DFT-HSE06 predicts that Co4Cu5Pt [P3m1] has a calculated bandgap energy of 0.00 eV. rVV10 predicts that Cu2Te [P21/c] has a ΔHf of 0.07 eV atom⁻¹. When Cu2Te (hexagonal, P6/mmm) is measured, the formation enthalpy is -41.8 kJ/mol (298 K). DFT-r2SCAN predicts that BiBaO3 [Pm-3m] (at p = 4 GPa) has a 589 nm reflectivity of 0.376 %, a real part of the complex refractive index at 589 nm of 1.094, an extinction coefficient at 589 nm of 0.087, a real part of the complex refractive index at 193 nm of 2.313 and an extinction coefficient at 193 nm of 0.831. vdW-DF3-opt1 predicts that ZnHgCsSe2 [Cmme] has an average DOS within approximately ±0.2 eV of the Fermi level of 0.655 states/eV per atom. optB88-vdW gives A15 AuV3 an average DOS within approximately ±0.2 eV of the Fermi level of 1.782 states/eV per atom. DFT-r2SCAN predicts that Cs6OSe2 [P-3m1] (at p = 0.5 GPa) has a calculated smallest valence-to-conduction band gap at the same k-point of 2.414 eV. DFT (LDA) gives CoRhMnGe [F-43m] (-2% [111] uniaxial strain) an element-resolved orbital moment for the most magnetic element of 0.017 Bohr magnetons, an E(ε) − E(0) of 4.854 meV per atom and a σ (uniaxial, tension positive) of -6.577 GPa. PET-MAD-S 1.6 (machine-learned potential) predicts that BeSe2 [Pnnm] (at p = 2 GPa) has a V/N of 17.3 Å^3/atom. r2SCAN+rVV10 gives BSe [Fm-3m] an average DOS within approximately ±0.2 eV of the Fermi level of 0.244 states/eV per atom, an average band velocity magnitude at EF of 15.52 10⁵ m/s, a G_VRH of 85.60 GPa, a VRH Young's modulus of 208.2 GPa, a total energy with respect to the R3m structure of 1134 meV per atom and a ν (Hill average) of 0.216. rev-vdW-DF2 gives K2O [R-3m] an electron band mass of 0.44 mₑ. DFT-PBEsol gives Cd5BeS4Te2 [P3m1] a K0 of 56 GPa. HSE06+BSE predicts that C8H16N2O8S2 [P-1] (-1.5% [001] uniaxial strain) has a binding energy of the lowest Q = 0 exciton of 2.893 eV. DFT-PBEsol predicts that Pd9Re2Zr [P4/mmm] has an average DOS within approximately ±0.4 eV of the Fermi level of 0.909 states/eV per atom, a spin polarization near EF of -0.95 % and a maximum local spin moment of 1.507 Bohr magnetons. PET-OMat-S (machine-learned potential) gives ZnN [F-43m] a V/N of 12.0 Å^3/atom. DFT-HSE06 predicts that Ni2PtRu6 [P-3m1] (lattice fixed to that of Fe6PtNi2) has an average DOS within approximately ±0.2 eV of the Fermi level of 0.859 states/eV per atom. DFT-PBEsol predicts that AuAgV6 [Pm-3] has a calculated bandgap energy of 0.00 eV.